Computed values

With HSE06 ΔSCF, we obtain for a Si atom (bonded to 4 C at 1.79 to 1.90 Å; bonded to the added C; 5.8 Å into the 4H-SiC from the interface at the Si face (0001) of 4H-SiC) at interstitial C (charge 0; spin moment 2 μB; 6.8 Å into the 4H-SiC from the interface at the Si face (0001) of 4H-SiC) in a stack of SiO$_2$/4H-SiC (polar faces) (remark: atoms' shifts narrowly missed their lab check; one small model of the interface; the mean of any spin-split line; the frozen core made Si's shifts 12% too large in test molecules) a Si 2p core-level shift (CLS) referenced to the average binding energy inside the 4H-SiC with the defect absent of -0.26 eV.
Calculations on the reaction CH3C* → CH3* + C* on Al-terminated D023-ZrAl3(110) with RPBE//rev-vdW-DF2 (remark: not checked against measurements) yield a Δ$_r$E for separately adsorbed species of 0.32 eV.
Calculations on a Ti–P defect pair (Ti$_\text{Hf}$–P$_\text{Si}$) in HfSiO$_4$ in I4$_1$/amd, tetragonal (-2 charge state, S = 1/2, symmetry close to C1) with PBEsol on HSE06 geometries yield a net spin magnetization summed over all Hf sites of 0.02 electrons, a net spin magnetization summed over all O sites of 0.08 electrons, a net spin magnetization summed over all P sites of 0.00 electrons, a net spin magnetization summed over all Si sites of 0.00 electrons and a net spin magnetization summed over all Ti sites of 0.90 electrons.
Calculations on F trapped at a vacancy of Ru in RuTi in Pm-3m (F next to 1 Ru and 4 Ti, including the vacancy's formation, F taken from F2 gas, removed Ru referred to the pure element) with PBEsol on rescaled r²SCAN geometries (remark: not checked against measurements) yield a dissolution energy neglecting zero-point vibrations of 0.08 eV and a ΔE$_{sol}$ (with r2SCAN ZPE correction) of 0.10 eV.